Calculated properties

Task: estimate the ωB97M-V//ωB97X-D3(BJ) result for the gas-phase dissociative ionization e⁻ + BCl2(dmae) → BCl2⁺ + dmae + 2 e⁻ (dmae: 2-dimethylaminoethoxo) (remark: not checked against measurements).
Answer: 0 K thermochemical limit for the reaction 13.65 eV

Q: What does PBE0-D3(BJ)//ωB97X-D3(BJ) give for the gas-phase dissociative ionization e⁻ + Si(OH)(OMe)3 → Si(OMe)3 + OH⁺ + 2 e⁻ (remark: not checked against measurements)?
A: The 0 K thermochemical limit for the reaction is 18.60 eV.